DFT results

| Crystal | Space group | Case | Theory | Remark | (0001) out-of-plane strain [%] |
|---|---|---|---|---|---|
| NiB4 | #166 | -0.8% (0001) biaxial strain | DFT-r2SCAN | - | 0.506 |
| W3ZrS7Te | #156 | +0.8% (0001) biaxial strain | r2SCAN+D3(BJ) | - | -0.296 |
| InGeTe3 | #162 | +1% (0001) biaxial strain | r2SCAN+rVV10 | - | -0.765 |
| TaNiGa | #189 | +2% (0001) biaxial strain | DFT-r2SCAN | - | -2.444 |
| BaNiCu2 | R3m | -2% biaxial strain in the (0001) plane | DFT-r2SCAN | - | 0.981 |
| Nb4WSe10 | R3m | -1.5% biaxial strain in the (0001) plane | r2SCAN+rVV10 | - | 0.686 |
| TiSTe | #156 | +1.2% (0001) biaxial strain | r2SCAN+D3(BJ) | - | -0.702 |
| Cr2TiW2N5 | #156 | +2% (0001) biaxial strain | DFT-PBEsol | - | -0.704 |
| Y2Zn17 | #166 | -1.2% (0001) biaxial strain | DFT-r2SCAN | - | 0.589 |
| IrGe4 | #152 | -3% (0001) biaxial strain | DFT-r2SCAN | - | 1.921 |
| Ac2SiI2 | #164 | +1% (0001) biaxial strain | rev-vdW-DF2 | - | -0.882 |
| Fe6BSi2 | #189 | +1.5% (0001) biaxial strain | DFT-r2SCAN | - | -1.716 |
| Sc2TiO | P63/mmc | +1% biaxial strain in the (0001) plane | DFT-r2SCAN | - | -0.396 |
| CS14 | #166 | -1.5% (0001) biaxial strain | HSE06+D3 | - | 1.009 |
| In2AlP2As | #156 | -1.6% (0001) biaxial strain | DFT-HSE06 | - | 0.887 |
| InGa5P2Sb4 | #156 | -1.5% (0001) biaxial strain | DFT-r2SCAN | - | 0.570 |
| BaZn2As2 | P-3m1 | +1% biaxial strain in the (0001) plane | DFT-r2SCAN | - | -0.533 |
| hexagonal Ge2Bi2Te5 | P-3m1 | -2.4% biaxial strain in the (0001) plane | r2SCAN+rVV10 | - | 2.300 |
| W2S2SeTe | #156 | -2% (0001) biaxial strain | r2SCAN+D3(BJ) | - | 0.801 |
| ZnO | P3m1 | +3.6% biaxial strain in the (0001) plane | DFT-r2SCAN | - | -3.560 |
| VCo3 | #194 | +1.5% (0001) biaxial strain | DFT-r2SCAN | - | -0.731 |
| Fe3Ni5 | R-3m | +1.6% biaxial strain in the (0001) plane | DFT-PBEsol | - | -0.853 |
| TaSn3S8 | #164 | -1% (0001) biaxial strain | r2SCAN+D3(BJ) | - | 0.598 |
| SrAsH | #160 | -0.75% (0001) biaxial strain | DFT-HSE06 | - | 0.568 |
| GeBi6Te10 | #166 | -2.4% (0001) biaxial strain | r2SCAN+D3(BJ) | - | 2.544 |
| InAl4As4Sb | #160 | +0.5% (0001) biaxial strain | DFT-HSE06 | - | -0.254 |
| LaPdCuZn | #160 | -0.5% (0001) biaxial strain | DFT-r2SCAN | - | 0.540 |
| palmierite-type Ba3Nb2O8 | - | -1% (0001) biaxial strain | DFT-r2SCAN | - | 0.684 |
| CuAlF6 | #147 | -1.6% (0001) biaxial strain | DFT-PBEsol | doubtful | 0.901 |
| InGaSSe | #160 | -0.8% (0001) biaxial strain | HSE06+D3 | - | 0.429 |
| WMoSSe2Te | #156 | -2% (0001) biaxial strain | r2SCAN+D3(BJ) | - | 0.865 |
| CoIn8 | #189 | +0.75% (0001) biaxial strain | DFT-r2SCAN | - | -1.135 |